Formula & Symmetry & System & Functional & Surface formation energy [J/m2] \\
\hline
ZnSb$_{2}$O$_{6}$ & P4$_{2}$/mnm, No. 136 & (100) surface, 9.4 Å thick film & DFT (PBEsol) & 1.15 \\